Computed values

Pm-3m FeCo(110) on C2/c NdB3O6(10-1) | r²SCAN+rVV10 (remark: this method failed a lab check: work of separation) | work of separation 0.957 J/m²